Computed values

## BN (space group F-43m), Ti on B's site, charge 0, spin 1/2, about D2d symmetry, nucleus: B with 4 N at 1.55 to 1.57 Å, 4.44 Å from the atom with the most spin, mean of 8 alike
HSE06 hybrid DFT results
remark: in a test radical the isotropic part was over 25% off the all-electron value
principal ¹¹B hyperfine coupling constant of smallest magnitude: 0.03 MHz
boron-11 HFC principal value (second largest in magnitude): 0.09 MHz
¹¹B hyperfine tensor eigenvalue of largest magnitude: 0.88 MHz
core-polarization contribution to the ¹¹B isotropic hyperfine coupling constant: 0.01 MHz

## GaSb (space group F-43m), in biaxial tension in (111), equal strains in the plane, free along its normal
DFT (PBEsol) results
remark: not checked against measurements
ideal biaxial strength (first maximum of the true stress): 9.15 GPa
biaxial engineering strain ε_peak corresponding to the peak stress: 20 %

## atomic Cl adsorbed on Si-terminated NbSi2(10-12) precovered with 16.9 Nb per nm², 1.53 nm² cell
rev-vdW-DF2 results
remark: this method missed its lab check on clean surfaces; the surface itself rearranges; the layer rearranges into a lower form than its reference; an adsorbed state may be short-lived; the layer is metastable
surface binding energy of the adsorbate, E_b (negative if bound): -4.99 eV
adsorption energy penalty vs. the clean surface (positive = weaker binding): -1.26 eV

## monoclinic HfO2 (space group P21/c), C on O's site next to In on Hf's site, charge 0, spin 1/2, on the O site with 3 Hf at a mean 2.08 Å, about C1 symmetry, nucleus: O with 2 Hf at 1.98 to 2.05 Å and 1 In at 2.16 Å, 2.78 Å from the atom with the most spin
HSE06 hybrid DFT results
oxygen-17 hyperfine interaction tensor eigenvalue closest to zero: -9.88 MHz
intermediate-magnitude principal value of the ¹⁷O hyperfine tensor: -10.7 MHz
largest-magnitude principal value of the ¹⁷O hyperfine tensor: -18.6 MHz
core spin-polarisation contribution to A_iso(¹⁷O): 1.66 MHz

## attack of F⁻(aq) that cleaves the Zr–O linkage in Zr(OSiH3)2(OH)–OSiH3 (a molecular model of zirconium silicate), 3 additional explicit water molecules, 1 M etchant, pathway in which the metal first binds the incoming group
r2SCAN-D4/SMD//B3LYP-D4 results
remark: this method missed its lab check; includes the metal's uptake of water; the metal may hold too few waters; forms with a further bridge, which can be much lower, were left out
free energy of the product complex with respect to the isolated reactants at 25 °C: -32.5 kJ/mol

## CHCCH(CH)O(ads) → CHCHO(ads) + CHC(ads) on Rh(100)
rev-vdW-DF2 results
C–C distance at the transition state (breaking bond): 1.94 Å
rigid-slab imaginary frequency at the first-order saddle point, given as a positive number: 609 1/cm
Q_ads^TS (Bader, net): -0.90 e
ZPVE correction to the forward barrier height: -0.08 eV

## gaseous Si(NMe2)3(OEt), name: tris(dimethylamino)(ethoxy)silane
binary-encounter-Bethe (BEB) theory on G0W0 levels//ωB97X-D3(BJ) results
remark: not checked against measurements
electron impact energy at maximum σ_ion: 74 eV

## beta-Ga2O3 (space group C2/m), Fe on Ga's site next to interstitial Li, in its lowest form at each charge
HSE06 hybrid DFT results
remark: the supercell may bias an open shell's anisotropy; not checked against measurements
minimum eigenvalue of the elastic dipole tensor P(q = +1), electron chemical potential at the VBM (positive for a defect that expands the host): 2.8 eV
P_2 (principal elastic dipole components ordered P_1 ≤ P_2 ≤ P_3, positive = expansive), q = +1, E_F = E_VBM: 6.8 eV
largest principal elastic dipole component, q = +1, Fermi level referenced to and set at the VBM (positive sign for lattice dilation): 13.0 eV

## In-Ga-Zn oxide (amorphous, 2:3:1 metal atomic ratio), O atom (neighbours Ga at 1.82 Å (which has 4 O), Ga at 1.88 Å (4 O), In at 2.23 Å (6 O); 1.76 Å from the defect) at an O vacancy (charge +2; the missing O was bonded to 1 In and 2 Ga; nearest metals Ga at 1.9 Å, Ga at 2.3 Å, In at 2.5 Å, In at 3.0 Å and Ga at 3.2 Å)
r2SCAN ΔSCF results
remark: not checked against measurements; a learned potential made the glass; without the cell's charged background, about 0.2 eV higher per unit of positive charge
O 1s BE shift vs. mean O BE of the defect-free film: 0.89 eV

## (001)-oriented anatase TiO2 after surface hydroxylation (4.7 × 10¹⁴ terminal OH groups/cm²), C atom (in C8H19O3Ti; bonded to 3 H and C; one of 6 alike) of the adsorbed product of the step O-Ti(OtBu)3* + H2O → O-Ti(OH)(OtBu)2* + tBuOH (earlier: Ti(OtBu)4 binds at O-H and loses OtBu as tBuOH), at a coverage of 0.78/nm²
HSE06 ΔSCF on r2SCAN+rVV10 geometries results
remark: its lab check passed, but had no case like this; the real surface's full reconstruction is left out; the product may have lower forms
BE(C 1s) relative to E_vac of the surface prior to adsorption (single-line experimental calibration): 290.16 eV

## CoAl (cobalt monoaluminide) (space group Pm-3m), vacancies created by randomly removing Al atoms, 11.8 defects per 100 total sites or 24% of Al sites, initial moments parallel, no phonons, isotropic average, spin-up and spin-down conductivities summed
LDA + Kubo-Greenwood on PBEsol geometries results
remark: over 15% unsure, as the sampled cells differ; spin mixing could raise it; not fully relaxed
residual resistivity ρ_0: 88.3 micro-ohm cm
concentration-normalised residual resistivity of the defects: 7.5 μΩ cm per % of sites

## In-Ga-Zn oxide (amorphous, 10:1:1 metal atomic ratio), In atom (bonded to 5 O at 2.05 to 2.19 Å), no defects, quench #5
r2SCAN with semicore states results
remark: such values missed their lab check, which had only other elements; a learned potential made the glass; the sign means little, as η is near 1
indium-115 quadrupolar coupling C_Q: -215 MHz

## perovskite SrTiO3 with 1 Bi for Sr and 1 Sc for Ti in 8 formula units, one quasi-random cell, stress-free
DFT (PBEsol) results
remark: not checked against measurements
E − 0.875 E(perovskite SrTiO3) − 0.125 E(perovskite BiScO3): 50.5 meV per formula unit

## 12.5 O per nm² adsorbed on Ge(100)-(2×1) with both atoms of every dimer singly capped by H, lateral cell area of 1.28 nm²
r2SCAN+rVV10 results
remark: a rebuilt layer, which a real surface needn't reach
pre-modification mean Bader charge of surface Ge that becomes bonded to 3 added O: 0.31 e
mean net atomic charge (Bader) after modification, surface Ge with 3 added O neighbours: 1.87 e
average backbond length to Ge before the modification for surface Ge bound to 3 of the added O (intact backbonds only): 2.447 Å
avg. Ge-Ge back bond length, modified surface, intact bonds, surface Ge with 3 added O: 2.432 Å

## interfacial In dangling bond backed by two P and one O, with H added, in HfO2 on In-terminated InP(001), interface 2: InP(001)/HfO2, lower InP face, cation termination, 1.0 Å into InP
r2SCAN meta-GGA results
remark: one site in one model; shallow levels aren't counted; a lower structure may be missing; a form with H as a separate proton is probably lower
charge state stable throughout the band gap of InP: 0.00 e

## alpha-aluminum(III) oxide, point defect Cu_i, N↑ − N↓ equivalent to 1 μB at q = 0 and 0 μB at q = -1, higher-lying local minimum at q = 0
DD-r2SCAN results
remark: one charge is never the lowest (negative U); such values missed their lab check
reorganisation energy λ for q = 0, starting at the q = -1 equilibrium geometry: 2.50 eV
reorganisation energy λ for q = -1, starting at the q = 0 equilibrium geometry: 2.19 eV